Simulation summary

interstitial O near the amorphous Al₂O₃/β-Ga₂O₃(-201) interface, 0.7 Å into the β-Ga2O3 from interface 1, bonded to 3 Ga at charge +1, bonded to 3 Ga at charge -2; DFT-r2SCAN (remark: one site in one model; a metastable level in HSE06; the defect moves or rebonds away from this site; its depth differs with its charge; the same calculation in HSE06 missed its lab check); E(0/-1) − E_V(β-Ga₂O₃): 2.66 eV
the aqueous cleavage of the Si-N bond of Si(NH2)3-NH2 (a cluster model of silicon nitride) by water, 1 further explicit water, in pure water, associative path; ωB97M-V/SMD//B3LYP-D4 (remark: this method missed its lab check; the change with temperature is unreliable; ωB97M-V's Si-N barriers are far below those from measured etch rates); Gibbs energy of activation at 80 °C taken as the largest increase from the reactants or any preceding minimum: 97.8 kJ mol⁻¹; log10 k (Eyring, per bond, k in s⁻¹, 80 °C, pure water): -1.6; Gibbs energy of activation at 160 °C taken as the largest increase from the reactants or any preceding minimum: 109.8 kJ mol⁻¹; log10 k (Eyring, per bond, k in s⁻¹, 160 °C, pure water): -0.3
amorphous InZnO_x (In/Zn = 5/1), O atom (bonded to 1 In and 3 Zn; 3.53 Å from the defect) at an O vacancy (charge +2; the missing O was bonded to 1 In and 2 Zn; nearest metals In at 2.2 Å, Zn at 2.3 Å, Zn at 2.5 Å, In at 3.2 Å and In at 3.7 Å); LAK on r2SCAN geometries (remark: such values missed their lab check; a learned potential made the glass); ¹⁷O NMR quadrupolar coupling parameter C_Q: -2.95 MHz
otherwise H-covered Si(110), reaction SiH3Cl(g) → SiH3* + Cl* (dissociative adsorption) at two top atoms that face each other across a trough (bare Si and bare Si), 1.25 nm² cell; transition-state theory on RPBE//r2SCAN+rVV10 (remark: r2SCAN+rVV10 missed its lab check on barriers); log10 of the reaction rate per free site in s⁻¹ from the gas at 1 Torr and 400 °C: -3.3; log10 of the reaction rate per free site in s⁻¹ from the gas at 1 Torr and 600 °C: -1.8; log10 of the reaction rate per free site in s⁻¹ from the gas at 1 Torr and 800 °C: -0.9; log10 of the reaction rate per free site in s⁻¹ from the gas at 1 Torr and 1000 °C: -0.2
a-In–Ga–Zn–O with cation ratio In:Ga:Zn = 2:3:1, Zn atom (bonded to 4 O; 2.35 Å from the defect) at interstitial H (charge +1; as a hydroxyl; nearest metals Zn at 2.3 Å, Ga at 2.6 Å, In at 2.6 Å, In at 2.7 Å and Ga at 2.9 Å); DFT-r2SCAN (remark: such values missed their lab check; a learned potential made the glass); ⁶⁷Zn NMR quadrupolar coupling parameter C_Q: 21.4 MHz; EFG asymmetry parameter η: 0.84
amorphous In-Ga-Zn oxide (In:Ga:Zn = 1:4:1), H atom (neighbours Ga at 1.67 Å (which has 3 O), Ga at 2.16 Å (3 O); nearest O at 2.35 and 2.43 Å) at an O vacancy with one H 2.2 Å away (charge 0; as H on metal; the missing O was bonded to 3 Ga; the metals nearest to the vacant site are Ga at 1.6 Å, Ga at 1.7 Å, Ga at 2.4 Å, Ga at 3.7 Å and Ga at 3.7 Å); LAK on r2SCAN geometries (remark: not checked against measurements; a learned potential made the glass; this form is never the stable one in HSE06); ¹H isotropic hyperfine coupling constant: 593 MHz; ¹H A-tensor principal value (smallest by absolute value): 587 MHz; intermediate-magnitude principal value of the ¹H hyperfine tensor: 591 MHz; largest-magnitude principal value of the ¹H hyperfine tensor: 600 MHz
As_Al near the Al₂O₃/In₀.₅Ga₀.₅As(001) heterointerface on the cation-terminated face, 1.5 Å into the amorphous Al2O3 from interface 1, the upper cation-terminated (001) face of In0.5Ga0.5As against Al2O3, at a site bonded to 4 O; DFT-HSE06 (remark: one site in one model; shallow levels aren't counted); charge state stable throughout the band gap of In₀.₅Ga₀.₅As: 0.00 e
Ti2AlN (P63/mmc), V on Al's site; PBEsol on r2SCAN geometries; atomic magnetic moment of vanadium: 0 Bohr magnetons
perovskite BaZrO3 with 1 Ta for Zr and 1 N for O in 8 formula units, lowest arrangement found, stress-free, space group P4, pseudocubic axes a ≤ b ≤ c; DFT-PBEsol (remark: the same calculation in r2SCAN+rVV10 missed its lab check); frequency of the soft mode polarized along a: 103 cm^-1; frequency of the soft mode polarized along b: 103 cm^-1; soft TO mode frequency for E ∥ c: 116 cm^-1; fractional soft-mode contribution to ε_ion along a: 0.28; fraction of the b-axis ionic permittivity due to the soft mode: 0.28; soft-mode share of the c-axis lattice permittivity: 0.37
In at the Mo(110)/TiN(111) coincidence interface with Ti-terminated TiN, one solute atom per 0.98 nm², matched at 14:13 surface cells, rotated by 0.8°, TiN strained by 0.2% and -2.7%; DFT-PBEsol (remark: the same calculation in r2SCAN missed its lab check; an idealized interface, with no sites tried inside the TiN); Rice-Wang change in work of separation per solute atom, solute on the TiN fracture surface (negative if embrittling): -0.87 eV
amorphous In-Ga-Zn oxide (In:Ga:Zn = 5:1:3), O atom (of a hydroxyl; neighbours In at 2.18 Å (which has 5 O), In at 2.20 Å (6 O), Zn at 2.38 Å (5 O); H at 0.998 Å; 1.0 Å from the defect) at interstitial H (charge +1; as a hydroxyl; nearest metals Zn at 2.4 Å, Ga at 2.4 Å, In at 2.4 Å, In at 2.5 Å and Zn at 2.6 Å), 1 eV broadening, energy scale calibrated to ZnO's measured peak; r2SCAN with half a core hole (remark: such values missed their lab check; a learned potential made the glass); O K-edge XANES onset energy at σ = 0.25 Mb: 533.06 eV; center of gravity of the O K-edge absorption from 528 to 548 eV: 539.77 eV; O K-edge XANES peak energy (peak 1 of 3): 535.3 eV; energy of the 2nd of 3 maxima in the oxygen K-edge X-ray absorption spectrum: 539.1 eV; O K-edge XANES peak position (peak 3 of 3): 540.6 eV
a-In–Ga–Zn–O with cation ratio In:Ga:Zn = 3:2:1, Zn atom (neighbours O at 1.91, 1.91 and 2.09 Å; H at 1.64 Å; nearest metal Zn at 3.05 Å; 1.64 Å from the defect) at interstitial H (charge -1; as H on metal; nearest metals Zn at 1.6 Å, In at 1.9 Å, In at 2.8 Å, Ga at 3.1 Å and In at 3.4 Å); DFT-r2SCAN (remark: such values missed their lab check; a learned potential made the glass; usually not the lowest form at this charge; includes a lasting rearrangement of the glass); ⁶⁷Zn NMR quadrupolar coupling parameter C_Q: 22.5 MHz; EFG asymmetry parameter η: 0.65
amorphous Ga₂O₃, Ga atom (bonded to 4 O at 1.85 to 1.88 Å), defect-free, quenched sample 6; HSE06 on r2SCAN geometries (remark: such values missed their lab check; a learned potential made the glass); NQCC C_Q for Ga-71: 8.4 MHz
interstitial H in amorphous In-Sn-Zn oxide (In:Sn:Zn = 1:1:1), 150-atom sample no. 4; DFT-r2SCAN (remark: a learned potential made the glass; the activation energy is too high, to judge by measurements on In-Ga-Zn oxides); long-range migration barrier from the lowest-energy site, charge state +1: 1.21 eV
amorphous InGaZnO4, O vacancy holding one H (charge 0; as H on metal; the missing O was bonded to 2 Ga and 2 Zn; nearest metals Zn at 1.7 Å, Zn at 2.0 Å, Ga at 2.2 Å, Ga at 2.4 Å and Zn at 3.4 Å); DFT-r2SCAN (remark: not checked against measurements; a learned potential made the glass; this form is never the stable one in HSE06); standard deviation σ of the entire In, Ga and H hyperfine pattern in ESR: 139.8 mT; second-moment width √M_2 of the full In, Ga and H ESR hyperfine envelope omitting the nucleus with the largest share of M_2: 27.5 mT; fractional spin participation ratio in a supercell of approximately 170 atoms: 0.053
alpha-cristobalite SiO₂ (101) surface carrying 4.9 × 10¹⁴ single silanols/cm², band of the O-H stretch of hydrogen-bonded OH bonded to Si (one mode per cell) at the reacting site after the step O-SiMe3* + AlCl3 → O-AlCl2* + SiMe3Cl (earlier: SiMe3(NMe2) binds at O-H and loses NMe2 as HNMe2), 1.6 nm² cell; r2SCAN+rVV10 (remark: not checked against measurements; the product may have lower forms); infrared intensity per cell for polarization perpendicular to the surface: 150 km/mol